YCrO4 (I41/a), (001) surface, 11.1 Å film
functional: DFT (PBEsol)
total magnetic moment per atom: 0.17 μB per atom

(010) Co₂Fe₃ surface (Fmmm, orthorhombic), 4.0 Å thick layer
functional: DFT (PBEsol)
remark: doubtful
total magnetic moment per atom: 2.38 μB per atom

(100) MnMo surface (Cmmm, orthorhombic), 6.2 Å thick layer
functional: DFT (PBE)
total magnetic moment per atom: 1.25 μB per atom

(001) AlCu₂Co₂ surface (I4/mmm, tetragonal), 7.3 Å thick layer
functional: DFT (PBEsol)
total magnetic moment per atom: 0.31 μB per atom

(101̄0) PtNi surface (R3̄m, rhombohedral), 5.4 Å thick layer
functional: DFT (PBEsol)
total magnetic moment per atom: 0.60 μB per atom

Cu₂Co, (0001) surface slab, thickness ≈ 13 Å, indexed as {111} in the underlying cubic cell, Mg substituted for the outermost Cu
functional: DFT (LDA)
total magnetic moment per atom: 0.41 μB per atom

(0001) rhombohedral V₂O₃ surface, 9.6 Å thick layer
functional: DFT (PBE)
total magnetic moment per atom: 0.61 μB per atom

B2 FeCo
functional: WC
total magnetic moment per atom: 2.29 μB per atom
experimental value: saturation moment per atom = 2.4 μB (nearly complete atomic order)

(100) tetragonal Heusler Rh₂FeSb surface, 8.1 Å thick layer
functional: DFT (PBE)
total magnetic moment per atom: 0.92 μB per atom

NiFe (P-6m2), (11-20) surface, 3.7 Å film
functional: DFT (PBE)
total magnetic moment per atom: 1.90 μB per atom

(010) RuTiO₄ surface (Cmmm, orthorhombic), 6.7 Å thick layer
functional: DFT (PBE)
total magnetic moment per atom: 0.30 μB per atom

(111) bcc Fe surface (Im3̄m, cubic), 8.9 Å thick layer
functional: DFT (PBEsol)
total magnetic moment per atom: 2.29 μB per atom

(110) Al₂AgCo surface (P4/mmm, tetragonal), 6.0 Å thick layer
functional: DFT (LDA)
total magnetic moment per atom: 0.05 μB per atom

(001) CuCo surface (Pmmn, orthorhombic), 5.0 Å thick layer
functional: DFT (PBEsol)
total magnetic moment per atom: 0.78 μB per atom

KFe2As2 (I4/mmm)
functional: DFT (r2SCAN)
total magnetic moment per atom: 0.48 μB per atom

VTiTe₄ (P2/m, monoclinic), 2D sheet, 2-layer stack
functional: PBE+D3(BJ)
total magnetic moment per atom: 0.20 μB per atom

Ni₂PtCoMo₄ (P4/mmm, tetragonal)
functional: BLYP
total magnetic moment per atom: 0.15 μB per atom

Co4Ni3Cu5 (Pmm2)
functional: DFT (PBE)
total magnetic moment per atom: 0.68 μB per atom

(111) face-centered cubic Co surface, 16.2 Å thick layer
functional: DFT (PBE)
total magnetic moment per atom: 1.66 μB per atom

(001) α-Ti₃O₅ surface, 14.9 Å thick layer
functional: DFT (PBE)
total magnetic moment per atom: 0.00 μB per atom

(111) Fe₃Ge surface (Pm3̄m, cubic), 4.1 Å thick layer
functional: DFT (PBEsol)
total magnetic moment per atom: 1.73 μB per atom

Cs3CoF6 (Fm-3m)
functional: DFT (PBEsol)
remark: not the ground state
total magnetic moment per atom: 0.40 μB per atom

VTiO₄ (Pmc2₁, orthorhombic)
functional: DFT (PBEsol)
total magnetic moment per atom: 0.16 μB per atom

Ni₂FeBi₃S₈ (R3̄m, rhombohedral)
functional: DFT (PBE)
remark: doubtful
total magnetic moment per atom: 0.08 μB per atom